{"formula": "the gas-phase dissociation Al(NCO)2⁻ → Al(NCO)⁻ + NCO", "xc": "ωB97M-V//ωB97X-D3(BJ)", "remark": "not checked against measurements", "energy change on dissociation at 0 K [eV]": 5.39}
{"formula": "the reaction CoCl2* + SiH3* → CoCl* + SiH3Cl* on Co/Si-terminated CoSi(100)", "xc": "r2SCAN+rVV10//rev-vdW-DF2", "remark": "this method puts whole depositions too far uphill; the energy of spin polarization is rev-vdW-DF2's; the slab's lower magnetic state isn't used", "ΔE of reaction with adsorbates at infinite separation [eV]": 0.74}